First-principles data

CH3NH2 adsorbed on the Mo(321) surface
functional: detailed balance with unit sticking on RPBE//rev-vdW-DF2
remark: the same calculation in rev-vdW-DF2 missed its lab check on binding energies
log10 of the desorption rate constant in s⁻¹ (200 °C): 8.7
log10 of the desorption rate constant in s⁻¹ (300 °C): 10.0
log10 of the desorption rate constant in s⁻¹ (400 °C): 10.8

SiF2 adsorbed on Ru(0001)
functional: detailed balance with unit sticking on r2SCAN+rVV10//rev-vdW-DF2
remark: the same calculation in rev-vdW-DF2 missed its lab check on binding energies
log10 of the desorption rate constant in s⁻¹ (200 °C): -17.6
log10 of the desorption rate constant in s⁻¹ (300 °C): -11.7
log10 of the desorption rate constant in s⁻¹ (400 °C): -7.6